Simulation summary

amorphous InGaZnO₄ with a low mass density of 5.24 g cm⁻³, O atom (of a hydroxyl; neighbours Ga at 1.88 Å (which has 4 O), Zn at 2.17 Å (4 O); H at 0.972 Å; 0.97 Å from the defect) at interstitial H (charge +1; as a hydroxyl; nearest metals Ga at 2.4 Å, Zn at 2.7 Å, Zn at 2.9 Å, Zn at 2.9 Å and Ga at 3.1 Å) by r2SCAN (remark: not checked against measurements; a learned potential made the glass; without the cell's charged background, about 0.2 eV higher per unit of positive charge; with the core hole its sign may differ) → initial-state O 1s binding-energy shift (relative to its element's mean in the defect-free film) 0.97 eV, initial-state O 1s binding-energy shift (relative to the same atom without the defect) 1.14 eV